Relaxed structures from a DFT study of interstitial H near the interface of pseudomorphic Ge on Si(001)

They can include metastable forms and reference structures, such as a clean host or a free molecule. Learned potentials proposed many of the starting structures, and made any amorphous part.

A periodic cell (Ge120HSi120, charge -1), relaxed in r2SCAN:
241
Lattice="12.174 0 0 0 12.174 0 0 0 33.8162" pbc="T T T"
Ge 7.91 0.608 0.715
Ge 11.562 1.825 0.715
Ge 3.041 3.043 0.716
Ge 6.693 4.26 0.716
Ge 10.345 5.478 0.716
Ge 1.823 6.695 0.716
Ge 5.475 7.913 0.716
Ge 9.128 9.13 0.715
Ge 0.606 10.348 0.715
Ge 4.258 11.565 0.716
Ge 12.172 0 2.179
Ge 3.65 1.217 2.18
Ge 7.303 2.434 2.179
Ge 10.955 3.652 2.179
Ge 2.433 4.869 2.179
Ge 6.085 6.087 2.179
Ge 9.737 7.304 2.179
Ge 1.215 8.522 2.179
Ge 4.867 9.739 2.179
Ge 8.52 10.956 2.179
Ge 1.824 0.609 3.636
Ge 5.477 1.826 3.636
Ge 9.129 3.043 3.636
Ge 0.607 4.26 3.636
Ge 4.259 5.478 3.636
Ge 7.911 6.696 3.636
Ge 11.563 7.913 3.636
Ge 3.041 9.13 3.636
Ge 6.694 10.348 3.636
Ge 10.346 11.565 3.636
Ge 6.086 0 5.096
Ge 9.738 1.217 5.096
Ge 1.216 2.435 5.097
Ge 4.868 3.652 5.096
Ge 8.521 4.87 5.096
Ge 12.173 6.087 5.096
Ge 3.651 7.304 5.096
Ge 7.303 8.522 5.096
Ge 10.955 9.739 5.096
Ge 2.433 10.956 5.096
Ge 7.912 0.608 6.554
Ge 11.564 1.826 6.556
Ge 3.043 3.044 6.555
Ge 6.695 4.261 6.555
Ge 10.347 5.478 6.554
Ge 1.824 6.696 6.555
Ge 5.477 7.913 6.554
Ge 9.129 9.131 6.555
Ge 0.607 10.348 6.555
Ge 4.26 11.566 6.554
Ge 0 0 8.016
Ge 3.651 1.217 8.015
Ge 7.304 2.434 8.014
Ge 10.956 3.652 8.016
Ge 2.433 4.87 8.015
Ge 6.086 6.087 8.015
Ge 9.739 7.304 8.014
Ge 1.217 8.522 8.015
Ge 4.869 9.74 8.014
Ge 8.522 10.957 8.015
Ge 1.826 0.609 9.476
Ge 5.478 1.826 9.473
Ge 9.13 3.042 9.474
Ge 0.608 4.261 9.474
Ge 4.26 5.48 9.474
Ge 7.914 6.695 9.473
Ge 11.565 7.914 9.474
Ge 3.044 9.133 9.473
Ge 6.695 10.348 9.473
Ge 10.348 11.565 9.475
Ge 6.087 0 10.934
Ge 9.74 1.217 10.936
Ge 1.217 2.435 10.935
Ge 4.868 3.653 10.933
Ge 8.52 4.868 10.933
Ge -0.001 6.088 10.934
Ge 3.654 7.309 10.933
Ge 7.308 8.522 10.931
Ge 10.957 9.74 10.935
Ge 2.436 10.957 10.936
Ge 7.913 0.607 12.393
Ge 11.566 1.825 12.396
Ge 3.044 3.043 12.394
Ge 6.693 4.262 12.392
Ge 10.347 5.475 12.392
Ge 1.826 6.702 12.389
Ge 5.483 7.914 12.39
Ge 9.131 9.131 12.394
Ge 0.609 10.349 12.395
Ge 4.263 11.566 12.395
Ge 7.3 2.435 13.849
Ge 2.438 4.877 13.846
Ge 0.001 0 13.857
Ge 3.654 1.218 13.855
Ge 10.956 3.652 13.855
Ge 6.09 6.09 13.853
Ge 9.738 7.301 13.85
Ge 1.217 8.523 13.856
Ge 4.881 9.74 13.852
Ge 8.524 10.956 13.855
Ge 1.83 0.608 15.312
Ge 5.482 1.82 15.314
Ge 9.125 3.039 15.306
Ge 0.614 4.269 15.302
Ge 4.262 5.482 15.307
Ge 7.913 6.702 15.314
Ge 11.56 7.914 15.309
Ge 3.054 9.129 15.302
Ge 6.701 10.349 15.318
Ge 10.348 11.565 15.314
Ge 6.106 0.003 16.786
Ge 9.725 1.216 16.774
Ge 1.223 2.446 16.764
Ge 4.869 3.654 16.767
Ge 8.521 4.867 16.767
Ge 12.172 6.088 16.772
Ge 3.655 7.307 16.774
Ge 7.321 8.529 16.787
Ge 10.944 9.732 16.775
Ge 2.451 10.951 16.767
Si 11.565 1.834 18.148
Si 0.614 10.342 18.149
Si 7.933 0.575 18.21
Si 3.049 3.04 18.175
Si 6.694 4.26 18.171
Si 10.344 5.475 18.174
Si 1.825 6.699 18.176
Si 5.482 7.92 18.177
Si 9.124 9.17 18.21
Si 4.272 11.568 18.178
Si 0.038 0.013 19.467
Si 3.66 1.218 19.537
Si 7.308 2.433 19.519
Si 10.957 3.648 19.529
Si 2.434 4.868 19.527
Si 6.086 6.088 19.529
Si 9.731 7.307 19.518
Si 1.213 8.525 19.531
Si 4.886 9.745 19.539
Si 8.646 10.999 19.625
Si 1.821 0.601 20.879
Si 5.488 1.829 20.885
Si 9.113 3.065 20.885
Si 0.613 4.25 20.892
Si 4.259 5.476 20.89
Si 7.908 6.709 20.892
Si 11.558 7.886 20.885
Si 3.048 9.13 20.888
Si 6.734 10.368 20.869
Si 10.609 11.653 21.088
H 11.914 12.087 22.068
Si 1.207 2.419 22.242
Si 4.866 3.648 22.249
Si 8.515 4.885 22.249
Si 0 6.073 22.249
Si 3.643 7.301 22.248
Si 7.288 8.535 22.244
Si 2.417 10.949 22.242
Si 6.077 12.168 22.242
Si 9.692 1.273 22.278
Si 10.949 9.667 22.277
Si 7.883 0.618 23.614
Si 11.552 1.822 23.603
Si 3.032 3.039 23.602
Si 6.691 4.262 23.609
Si 10.345 5.476 23.615
Si 1.82 6.694 23.613
Si 5.47 7.913 23.606
Si 9.111 9.109 23.616
Si 0.594 10.34 23.602
Si 4.248 11.557 23.597
Si 3.643 1.212 24.963
Si 7.291 2.438 24.98
Si 10.961 3.65 24.973
Si 2.429 4.865 24.968
Si 6.082 6.088 24.969
Si 9.732 7.297 24.979
Si 1.221 8.525 24.973
Si 4.863 9.739 24.968
Si 8.519 10.958 24.962
Si 12.162 12.169 24.958
Si 1.812 0.605 26.323
Si 5.463 1.827 26.332
Si 9.128 3.046 26.329
Si 0.603 4.268 26.335
Si 4.255 5.477 26.328
Si 7.908 6.688 26.336
Si 11.566 7.911 26.329
Si 3.043 9.124 26.334
Si 6.693 10.347 26.323
Si 10.345 11.565 26.328
Si 9.733 1.216 27.687
Si 1.212 2.434 27.686
Si 4.86 3.652 27.693
Si 8.514 4.863 27.696
Si 12.171 6.09 27.696
Si 3.653 7.302 27.694
Si 7.3 8.521 27.689
Si 10.952 9.737 27.687
Si 2.43 10.956 27.686
Si 6.081 12.172 27.687
Si 7.908 0.608 29.048
Si 11.56 1.825 29.047
Si 9.127 9.128 29.049
Si 0.605 10.347 29.047
Si 4.256 11.564 29.048
Si 3.034 3.043 29.052
Si 6.688 4.257 29.054
Si 10.344 5.476 29.051
Si 1.824 6.698 29.054
Si 5.478 7.91 29.053
Si 12.17 0 30.408
Si 3.648 1.216 30.41
Si 7.299 2.431 30.412
Si 10.953 3.65 30.411
Si 2.429 4.87 30.413
Si 6.085 6.085 30.414
Si 9.735 7.303 30.411
Si 1.215 8.524 30.412
Si 4.866 9.739 30.41
Si 8.518 10.956 30.409
Si 1.822 0.608 31.771
Si 5.473 1.824 31.773
Si 9.126 3.042 31.772
Si 0.604 4.26 31.773
Si 4.257 5.478 31.773
Si 7.911 6.694 31.774
Si 11.562 7.913 31.772
Si 3.041 9.131 31.773
Si 6.692 10.347 31.771
Si 10.344 11.565 31.77
Si 9.736 1.216 33.127
Si 1.214 2.434 33.128
Si 4.867 3.651 33.129
Si 8.52 4.868 33.129
Si 12.17 6.087 33.128
Si 3.649 7.304 33.128
Si 7.301 8.521 33.128
Si 10.953 9.739 33.127
Si 2.432 10.957 33.129
Si 6.084 12.172 33.129

A periodic cell (Ge120HSi120, charge -1), relaxed in r2SCAN:
241
Lattice="12.174 0 0 0 12.174 0 0 0 33.8162" pbc="T T T"
Ge 7.913 0.609 0.717
Ge 11.565 1.827 0.715
Ge 3.043 3.045 0.716
Ge 6.696 4.262 0.716
Ge 10.349 5.479 0.717
Ge 1.827 6.697 0.716
Ge 5.479 7.915 0.717
Ge 9.132 9.132 0.716
Ge 0.61 10.349 0.715
Ge 4.261 11.566 0.716
Ge 0 0 2.179
Ge 3.652 1.218 2.179
Ge 7.304 2.435 2.18
Ge 10.956 3.652 2.18
Ge 2.434 4.87 2.18
Ge 6.086 6.088 2.18
Ge 9.739 7.305 2.18
Ge 1.217 8.523 2.179
Ge 4.869 9.74 2.18
Ge 8.521 10.957 2.18
Ge 1.825 0.609 3.636
Ge 5.478 1.827 3.636
Ge 9.13 3.044 3.637
Ge 0.608 4.261 3.637
Ge 4.26 5.479 3.637
Ge 7.912 6.696 3.637
Ge 11.565 7.914 3.636
Ge 3.042 9.131 3.637
Ge 6.695 10.349 3.637
Ge 10.348 11.566 3.636
Ge 6.086 0.001 5.097
Ge 9.738 1.218 5.097
Ge 1.216 2.435 5.097
Ge 4.868 3.652 5.097
Ge 8.52 4.87 5.097
Ge 12.172 6.087 5.097
Ge 3.65 7.304 5.096
Ge 7.302 8.522 5.097
Ge 10.955 9.74 5.097
Ge 2.433 10.957 5.097
Ge 7.911 0.609 6.555
Ge 11.564 1.826 6.555
Ge 3.041 3.044 6.556
Ge 6.694 4.261 6.556
Ge 10.345 5.479 6.556
Ge 1.824 6.696 6.556
Ge 5.476 7.913 6.555
Ge 9.128 9.131 6.555
Ge 0.607 10.348 6.556
Ge 4.259 11.566 6.555
Ge 12.171 -0.001 8.016
Ge 3.649 1.217 8.016
Ge 7.301 2.434 8.015
Ge 10.954 3.652 8.015
Ge 2.431 4.87 8.015
Ge 6.084 6.087 8.016
Ge 9.736 7.305 8.016
Ge 1.214 8.522 8.016
Ge 4.866 9.739 8.015
Ge 8.519 10.956 8.016
Ge 1.823 0.608 9.475
Ge 5.475 1.826 9.474
Ge 9.128 3.042 9.474
Ge 0.605 4.262 9.474
Ge 4.257 5.479 9.474
Ge 7.91 6.696 9.475
Ge 11.562 7.914 9.476
Ge 3.04 9.132 9.474
Ge 6.692 10.346 9.474
Ge 10.345 11.564 9.475
Ge 9.735 1.216 10.935
Ge 1.212 2.434 10.933
Ge 4.865 3.652 10.934
Ge 8.519 4.868 10.933
Ge 12.17 6.087 10.936
Ge 3.649 7.306 10.934
Ge 7.301 8.522 10.936
Ge 10.953 9.739 10.937
Ge 2.43 10.956 10.936
Ge 6.081 12.172 10.933
Ge 7.907 0.605 12.392
Ge 11.561 1.824 12.394
Ge 3.037 3.044 12.391
Ge 6.693 4.259 12.39
Ge 10.343 5.477 12.393
Ge 1.823 6.699 12.392
Ge 5.474 7.913 12.394
Ge 9.126 9.13 12.396
Ge 0.604 10.348 12.397
Ge 4.256 11.565 12.395
Ge 7.295 2.431 13.849
Ge 2.432 4.872 13.849
Ge 12.168 0 13.857
Ge 3.641 1.217 13.851
Ge 10.951 3.651 13.852
Ge 6.087 6.085 13.85
Ge 9.736 7.303 13.855
Ge 1.213 8.522 13.857
Ge 4.863 9.738 13.856
Ge 8.515 10.956 13.856
Ge 1.82 0.608 15.315
Ge 5.467 1.826 15.306
Ge 9.121 3.036 15.303
Ge 0.605 4.265 15.304
Ge 4.261 5.476 15.305
Ge 7.908 6.696 15.312
Ge 11.56 7.911 15.314
Ge 3.038 9.13 15.315
Ge 6.689 10.346 15.314
Ge 10.34 11.565 15.314
Ge 6.07 0.001 16.77
Ge 9.736 1.221 16.775
Ge 1.211 2.442 16.768
Ge 4.863 3.652 16.774
Ge 8.516 4.861 16.765
Ge 0.001 6.085 16.774
Ge 3.651 7.297 16.768
Ge 7.302 8.522 16.78
Ge 10.954 9.739 16.775
Ge 2.419 10.952 16.782
Si 7.898 0.612 18.166
Si 11.57 1.824 18.174
Si 3.038 3.039 18.178
Si 6.691 4.263 18.177
Si 10.339 5.471 18.166
Si 1.829 6.7 18.174
Si 5.471 7.913 18.179
Si 9.128 9.133 18.184
Si 0.595 10.343 18.19
Si 4.25 11.559 18.183
Si 3.641 1.214 19.54
Si 7.3 2.437 19.532
Si 10.954 3.651 19.526
Si 2.429 4.867 19.528
Si 6.078 6.088 19.535
Si 9.719 7.284 19.525
Si 1.202 8.513 19.541
Si 4.857 9.732 19.544
Si 8.491 10.966 19.527
Si 12.16 12.171 19.54
Si 1.816 0.594 20.9
Si 5.475 1.823 20.893
Si 9.124 3.06 20.892
Si 0.608 4.247 20.893
Si 4.252 5.475 20.894
Si 7.896 6.71 20.899
Si 11.556 7.843 20.866
Si 3.026 9.123 20.9
Si 6.686 10.342 20.9
Si 10.3 11.62 20.866
H 0.35 10.261 21.09
Si 11.216 9.827 22.059
Si 6.096 0.003 22.257
Si 9.722 1.239 22.256
Si 1.222 2.425 22.25
Si 4.868 3.651 22.253
Si 8.518 4.884 22.25
Si 12.167 6.06 22.256
Si 3.658 7.305 22.254
Si 7.342 8.542 22.273
Si 2.426 10.948 22.263
Si 9.253 9.173 23.52
Si 7.917 0.607 23.622
Si 11.566 1.822 23.611
Si 3.043 3.043 23.614
Si 6.696 4.263 23.612
Si 10.341 5.482 23.622
Si 1.822 6.7 23.61
Si 5.495 7.92 23.602
Si 4.267 11.566 23.604
Si 0.646 10.361 23.677
Si 9.736 7.342 24.94
Si 8.542 10.927 24.94
Si 0 0.009 24.999
Si 3.658 1.215 24.971
Si 7.304 2.435 24.974
Si 10.954 3.65 24.972
Si 2.435 4.874 24.97
Si 6.092 6.095 24.969
Si 1.224 8.515 24.998
Si 4.881 9.742 24.968
Si 1.832 0.62 26.339
Si 5.478 1.829 26.335
Si 9.13 3.043 26.335
Si 0.608 4.263 26.33
Si 4.265 5.481 26.329
Si 7.929 6.704 26.317
Si 11.556 7.907 26.329
Si 3.06 9.127 26.336
Si 6.715 10.351 26.317
Si 10.336 11.566 26.331
Si 9.735 1.215 27.694
Si 1.223 2.443 27.697
Si 4.872 3.656 27.693
Si 8.523 4.877 27.686
Si 12.171 6.088 27.692
Si 3.663 7.304 27.697
Si 7.311 8.524 27.683
Si 10.958 9.74 27.687
Si 2.44 10.957 27.689
Si 6.092 12.17 27.686
Si 11.566 1.827 29.05
Si 1.828 6.697 29.049
Si 9.133 9.131 29.049
Si 0.611 10.349 29.047
Si 4.265 11.567 29.049
Si 7.91 0.61 29.054
Si 3.048 3.051 29.057
Si 6.7 4.264 29.05
Si 10.348 5.476 29.053
Si 5.49 7.914 29.052
Si 0.002 0 30.409
Si 3.654 1.219 30.411
Si 7.303 2.437 30.412
Si 10.956 3.651 30.413
Si 2.437 4.876 30.415
Si 6.093 6.089 30.414
Si 9.741 7.305 30.411
Si 1.219 8.524 30.41
Si 4.873 9.74 30.41
Si 8.523 10.956 30.411
Si 1.827 0.61 31.771
Si 5.478 1.828 31.774
Si 9.13 3.043 31.773
Si 0.609 4.263 31.773
Si 4.264 5.482 31.774
Si 7.917 6.697 31.775
Si 11.567 7.914 31.772
Si 3.046 9.132 31.771
Si 6.697 10.349 31.773
Si 10.349 11.566 31.771
Si 6.088 0.001 33.129
Si 9.739 1.217 33.128
Si 1.218 2.436 33.128
Si 4.87 3.654 33.129
Si 8.524 4.87 33.13
Si 0.001 6.088 33.129
Si 3.654 7.307 33.13
Si 7.305 8.523 33.13
Si 10.958 9.74 33.128
Si 2.436 10.958 33.127

A periodic cell (Ge120HSi120, charge -1), relaxed in r2SCAN:
241
Lattice="12.174 0 0 0 12.174 0 0 0 33.8162" pbc="T T T"
Ge 7.913 0.607 0.713
Ge 11.565 1.825 0.711
Ge 3.042 3.043 0.714
Ge 6.695 4.259 0.714
Ge 10.348 5.477 0.713
Ge 1.826 6.695 0.713
Ge 5.479 7.913 0.714
Ge 9.132 9.129 0.713
Ge 0.609 10.347 0.712
Ge 4.261 11.564 0.713
Ge 0 -0.001 2.175
Ge 3.652 1.216 2.176
Ge 7.304 2.433 2.177
Ge 10.957 3.651 2.176
Ge 2.434 4.869 2.177
Ge 6.087 6.085 2.177
Ge 9.74 7.303 2.177
Ge 1.217 8.521 2.176
Ge 4.87 9.738 2.178
Ge 8.522 10.955 2.176
Ge 1.826 0.607 3.633
Ge 5.478 1.824 3.634
Ge 9.131 3.041 3.633
Ge 0.608 4.259 3.634
Ge 4.261 5.476 3.634
Ge 7.914 6.694 3.633
Ge 11.566 7.911 3.633
Ge 3.044 9.128 3.634
Ge 6.697 10.346 3.634
Ge 10.349 11.563 3.633
Ge 9.74 1.215 5.093
Ge 1.218 2.432 5.093
Ge 4.87 3.65 5.094
Ge 8.522 4.867 5.093
Ge 0 6.085 5.094
Ge 3.652 7.302 5.093
Ge 7.305 8.519 5.094
Ge 10.957 9.737 5.093
Ge 2.435 10.954 5.093
Ge 6.088 12.172 5.094
Ge 7.914 0.606 6.552
Ge 11.566 1.823 6.552
Ge 3.044 3.04 6.552
Ge 6.697 4.258 6.552
Ge 10.348 5.475 6.552
Ge 1.827 6.692 6.552
Ge 5.479 7.91 6.552
Ge 9.131 9.128 6.552
Ge 0.609 10.345 6.552
Ge 4.261 11.562 6.552
Ge 3.653 1.213 8.012
Ge 7.305 2.431 8.012
Ge 10.957 3.649 8.012
Ge 2.436 4.866 8.012
Ge 6.088 6.084 8.013
Ge 9.74 7.301 8.012
Ge 1.218 8.518 8.012
Ge 4.87 9.735 8.012
Ge 8.523 10.954 8.012
Ge 0.001 12.17 8.012
Ge 1.827 0.604 9.472
Ge 5.479 1.821 9.471
Ge 9.132 3.039 9.471
Ge 0.61 4.256 9.47
Ge 4.262 5.474 9.471
Ge 7.914 6.691 9.471
Ge 11.567 7.909 9.471
Ge 3.044 9.126 9.472
Ge 6.697 10.344 9.47
Ge 10.349 11.561 9.472
Ge 9.741 1.213 10.932
Ge 1.217 2.43 10.931
Ge 4.87 3.647 10.931
Ge 8.523 4.865 10.931
Ge 0.002 6.082 10.931
Ge 3.653 7.3 10.932
Ge 7.307 8.518 10.931
Ge 10.959 9.735 10.932
Ge 2.435 10.952 10.933
Ge 6.087 12.169 10.931
Ge 7.914 0.601 12.389
Ge 11.567 1.82 12.392
Ge 3.043 3.039 12.389
Ge 6.697 4.255 12.389
Ge 10.351 5.471 12.389
Ge 1.827 6.691 12.391
Ge 5.481 7.909 12.388
Ge 9.133 9.125 12.391
Ge 0.61 10.343 12.393
Ge 4.262 11.56 12.391
Ge 3.65 1.213 13.849
Ge 7.304 2.427 13.848
Ge 6.09 6.083 13.847
Ge 9.744 7.296 13.848
Ge 4.872 9.733 13.85
Ge 10.958 3.646 13.851
Ge 2.436 4.864 13.851
Ge 1.219 8.516 13.853
Ge 8.525 10.951 13.85
Ge 0.001 12.168 13.854
Ge 1.827 0.603 15.311
Ge 5.477 1.822 15.304
Ge 9.131 3.032 15.305
Ge 0.611 4.254 15.309
Ge 4.264 5.476 15.304
Ge 7.918 6.686 15.303
Ge 11.567 7.905 15.31
Ge 3.046 9.126 15.309
Ge 6.698 10.341 15.306
Ge 10.349 11.558 15.311
Ge 9.741 1.211 16.775
Ge 1.219 2.429 16.775
Ge 4.873 3.651 16.766
Ge 8.523 4.857 16.766
Ge 0.002 6.079 16.774
Ge 3.652 7.298 16.772
Ge 7.312 8.511 16.765
Ge 10.958 9.73 16.774
Ge 2.437 10.95 16.774
Ge 6.084 12.169 16.765
Si 7.907 0.601 18.169
Si 11.57 1.81 18.18
Si 3.052 3.041 18.17
Si 6.698 4.254 18.175
Si 10.347 5.461 18.171
Si 1.827 6.691 18.18
Si 5.486 7.906 18.166
Si 9.128 9.126 18.175
Si 0.609 10.343 18.175
Si 4.264 11.564 18.175
Si 3.648 1.218 19.527
Si 7.309 2.429 19.531
Si 10.963 3.641 19.536
Si 2.436 4.861 19.531
Si 6.086 6.08 19.53
Si 9.735 7.288 19.519
Si 1.216 8.517 19.536
Si 4.877 9.729 19.52
Si 8.526 10.96 19.527
Si 0.006 12.16 19.54
Si 1.833 0.591 20.899
Si 5.481 1.817 20.886
Si 9.134 3.032 20.898
Si 0.617 4.246 20.902
Si 4.261 5.467 20.895
Si 7.912 6.69 20.891
Si 11.556 7.88 20.885
Si 3.065 9.107 20.883
Si 6.698 10.344 20.884
Si 10.355 11.551 20.899
Si 10.905 9.689 22.222
Si 2.504 10.944 22.223
Si 9.755 1.207 22.256
Si 1.224 2.417 22.257
Si 4.873 3.64 22.252
Si 8.526 4.866 22.252
Si 0.007 6.075 22.257
Si 3.64 7.286 22.257
Si 7.29 8.515 22.251
Si 6.102 12.172 22.25
H 0.086 11.912 22.438
Si 0.522 10.603 23.416
Si 7.923 0.612 23.607
Si 11.574 1.817 23.62
Si 3.043 3.047 23.612
Si 6.697 4.258 23.61
Si 10.346 5.486 23.614
Si 1.808 6.731 23.631
Si 5.465 7.908 23.609
Si 9.111 9.111 23.613
Si 4.288 11.555 23.613
Si 1.176 8.641 24.878
Si 12.163 0.035 25.032
Si 3.649 1.211 24.967
Si 7.306 2.432 24.972
Si 10.956 3.657 24.962
Si 2.428 4.883 24.96
Si 6.086 6.085 24.97
Si 9.744 7.306 24.98
Si 4.866 9.731 24.981
Si 8.526 10.955 24.969
Si 5.475 1.825 26.327
Si 9.133 3.047 26.329
Si 0.606 4.27 26.326
Si 4.254 5.483 26.326
Si 7.915 6.692 26.331
Si 11.598 7.931 26.298
Si 3.006 9.125 26.297
Si 6.699 10.343 26.329
Si 1.833 0.613 26.355
Si 10.341 11.563 26.355
Si 9.73 1.221 27.697
Si 1.221 2.448 27.693
Si 4.866 3.655 27.686
Si 8.52 4.867 27.693
Si 12.172 6.104 27.675
Si 3.645 7.32 27.675
Si 7.306 8.519 27.692
Si 10.958 9.726 27.688
Si 2.441 10.946 27.687
Si 6.086 12.172 27.688
Si 11.565 1.829 29.047
Si 6.692 4.261 29.05
Si 10.353 5.481 29.043
Si 1.825 6.7 29.041
Si 5.473 7.913 29.043
Si 0.609 10.348 29.045
Si 4.261 11.561 29.048
Si 7.906 0.612 29.054
Si 3.044 3.052 29.054
Si 9.134 9.124 29.05
Si 0 0 30.405
Si 3.652 1.217 30.406
Si 7.298 2.436 30.414
Si 10.956 3.654 30.407
Si 2.435 4.878 30.409
Si 6.085 6.09 30.407
Si 9.739 7.3 30.411
Si 1.218 8.523 30.407
Si 4.872 9.738 30.41
Si 8.522 10.955 30.407
Si 1.825 0.609 31.768
Si 5.474 1.826 31.773
Si 9.13 3.044 31.769
Si 0.609 4.263 31.768
Si 4.26 5.482 31.772
Si 7.912 6.693 31.77
Si 11.567 7.912 31.769
Si 3.044 9.131 31.769
Si 6.697 10.346 31.771
Si 10.348 11.565 31.768
Si 9.739 1.217 33.124
Si 1.217 2.435 33.123
Si 4.867 3.653 33.127
Si 8.521 4.868 33.127
Si 0 6.087 33.126
Si 3.653 7.306 33.127
Si 7.305 8.52 33.126
Si 10.957 9.739 33.124
Si 2.435 10.957 33.124
Si 6.087 12.172 33.126
